compound & symmetry & case & expt. & theory & result \\
\hline
monoclinic cadmium metagermanate & C2/c & - & density 5.7 g/cm³ (diopside type, direct density measurement) & r²SCAN & theoretical density 5.94 g/cm3; energy above the lowest-energy combination of other phases 3 meV/atom; cohesive energy 4.33 eV atom⁻¹ \\
monoclinic CsTaI₆ & C2/c & - & - & HSE06 & calculated Eg 1.64 eV \\
cubic Mn₃Co₄Sn & Im3̄m & - & - & r²SCAN & V/N 12.4 A^3/atom \\
monoclinic Rb₅IO₆ & C2/m & - & - & r²SCAN & formation energy per atom -1.29 eV atom⁻¹ \\
monoclinic BaSrBiF & P2₁/c & ISPIN = 1 & - & r²SCAN & V/N 33.7 A^3/atom \\
trigonal CrPaTcO₆ & P312 & - & - & r²SCAN & r²SCAN-calculated μ_0M_s 0.00 T \\
monoclinic lithium beryllium phosphate & Pc & - & - & G₀W₀@r2SCAN & calculated difference between the direct and fundamental G0W0 band gaps without excitonic effects 0.12 eV \\
orthorhombic HgCr₂Se₃S & Imm2 & - & - & r²SCAN & V/N 21.8 A^3/atom \\
tetragonal Rb₄PdBr₂ & P4/mmm & - & - & r2SCAN+rVV10 & maximum on-site magnetic moment 0.01 Bohr magnetons; magnetic polarization J 0.02 T; absolute DOS spin polarization at EF 43 % \\
KNaCd2H6 & R32 & - & - & r²SCAN & theoretical density 3.74 g/cm3; energy above the lowest-energy combination of other phases 103 meV/atom; cohesive energy 1.85 eV atom⁻¹; total DOS at the Fermi energy 0.05 per eV per atom \\
Sn2SF2 & Imm2 & - & - & rev-vdW-DF2 & formation energy per atom -1.51 eV atom⁻¹ \\
monoclinic TlScP₂S₇ & C2 & - & - & r2SCAN+rVV10 & V/N 24.0 A^3/atom \\
orthorhombic MgGa₂SiN₄ & Cmc2₁ & - & - & PBE & magnetic moment 0.00 μB/atom \\
LaSF & P4/nmm & - & density 5.581 g/cm³ (tetragonal PbFCl type, X-ray density) & r2SCAN+rVV10 & theoretical density 5.57 g/cm3; energy above the lowest-energy combination of other phases -49 meV/atom; cohesive energy 6.23 eV atom⁻¹ \\
tetragonal LiMg₂BC₂ & P4₂/mnm & - & - & PBE & V/N 11.8 A^3/atom \\
Cr2TaWO8 & P2 & - & - & HSE06 & calculated Eg 0.15 eV \\
Li2BaSnS4 & I-42m & - & band gap 3.07 eV (tetragonal) & HSE06 & calculated Eg 3.59 eV \\
orthorhombic BC₈N & Imm2 & - & - & r2SCANh & magnetic moment 0.00 μB/atom \\
trigonal Rb₂GaH₃ & P3̄m1 & - & - & HSEsol & calculated smallest direct gap 1.46 eV; theoretical density 3.03 g/cm3; energy above the lowest-energy combination of other phases 52 meV/atom \\
rhombohedral TmLu₃C₂O₂ & R3̄m & - & - & r²SCAN & theoretical density 11.02 g/cm3; energy above the lowest-energy combination of other phases 5 meV/atom; total DOS at the Fermi energy 0.02 per eV per atom \\
orthorhombic germanium difluoride & Cmc2₁ & - & - & r²SCAN & calculated Eg 4.66 eV \\
tetragonal LiInH₄ & I4̄ & - & - & r²SCAN & compression modulus 4 GPa \\
monoclinic AgPbF₈ & P2₁/c & - & - & PBE & V/N 18.0 A^3/atom \\
monoclinic Ag₂Fe₂Cr₃O₁₃ & C2 & - & - & r2SCAN+rVV10 & magnetic moment 0.00 μB/atom \\
triclinic Nb₉O₁₈I₁₀ & P1̄ & - & - & r2SCAN+rVV10 & V/N 20.9 A^3/atom \\
MgIrAl & Fdd2 & - & - & r²SCAN & calculated Eg 0.00 eV \\
monoclinic Pd₃TeSe₅ & P2₁ & - & - & r2SCAN+rVV10 & theoretical density 6.80 g/cm3; energy above the lowest-energy combination of other phases 27 meV/atom; cohesive energy 3.56 eV atom⁻¹ \\
orthorhombic Cs₂PdBi₂ & Cmcm & - & - & r2SCAN+rVV10 & formation energy per atom -0.37 eV atom⁻¹ \\
hexagonal La₂MoO₆ & P6̄2m & - & - & r²SCAN & theoretical density 7.35 g/cm3; energy above the lowest-energy combination of other phases 465 meV/atom; cohesive energy 6.11 eV atom⁻¹ \\
orthorhombic CmPt & Pnma & - & - & r²SCAN & V/N 23.1 A^3/atom \\
orthorhombic La(CN₂)Cl & Pnma & - & - & r²SCAN & formation energy per atom -1.47 eV atom⁻¹ \\
hexagonal ZrSiB & P6₃/mmc & - & - & r²SCAN & V/N 13.2 A^3/atom \\